Simulation summary

DFT (r2SCAN) gives NbC [Fm-3m] (in tension along [111], other stresses relaxed) (remark: past the first instability in r2SCAN) a stiffness of the softest long-wavelength acoustic mode at a tensile strain of 12.5% of 100.4 GPa, a stiffness of the softest long-wavelength acoustic mode at a tensile strain of 15% of 71.2 GPa, a stiffness of the softest long-wavelength acoustic mode at a tensile strain of 17.5% of 42.3 GPa and a stiffness of the softest long-wavelength acoustic mode at a tensile strain of 27.5% of -47.0 GPa.
DFT (r2SCAN) gives quicklime [Fm-3m] (fully relaxed (001)[110] shear deformation) a minimum eigenvalue of the acoustic tensor at 24.5% shear strain of 11.4 GPa.
DFT (r2SCAN) gives titanium aluminide [P4/mmm] (L1_0 structure, uniaxial strain normal to (100), lateral lattice fixed) (remark: run without spin, though a magnetic state lies lower at the highest stress; past the first instability in r2SCAN) a stiffness of the softest long-wavelength acoustic mode at a tensile strain of 21% of 4.3 GPa.
DFT (r2SCAN) gives ZrN [Fm-3m] (in compression along [111], other stresses relaxed) a smallest eigenvalue ρv² of the acoustic tensor under 18% compressive strain of 50.1 GPa.